Computed values

AlSc₂In₂N₅ [#160] | revPBE | calculated band gap 1.76 eV